First-principles data

LDA gives the (100) facet of monoclinic AlIn₂N₆Sc₃ (space group C2/m) (4.7 Å thick) a work function of 4.2 eV.